Task: estimate the HSE06 result for the niobium interstitial in silicon (Si) (charge +1, spin 1, about C3v symmetry, nucleus: Si with 4 Si at 2.35 to 2.44 Å and 1 Nb at 2.75 Å, 2.75 Å from the atom with the most spin, mean of 3 alike) (remark: sensitive to the k-mesh; the isotropic part lacks core polarization).
Answer: isotropic ²⁹Si hyperfine coupling a -4.31 MHz and axial ²⁹Si hyperfine coupling b (A∥ = a + 2b) -7.30 MHz